Computed values

## Ca3Al2As4 in C2/c, interstitial Al
r²SCAN with HSE06 band edges results
E(3+/2+) - E<sub>VBM</sub>: 0.66 eV
E<sub>CBM</sub> - E(3+/2+): 1.07 eV
E(2+/+) - E<sub>VBM</sub>: 0.92 eV
E<sub>CBM</sub> - E(2+/+): 0.81 eV
E(+/0) - E<sub>VBM</sub>: 1.16 eV
E<sub>CBM</sub> - E(+/0): 0.57 eV

## AgMg2GaTe4 in I-42m, Ni on Mg's site
HSE06 results
E(0/-) - E<sub>VBM</sub>: 1.22 eV
E<sub>CBM</sub> - E(0/-): 0.95 eV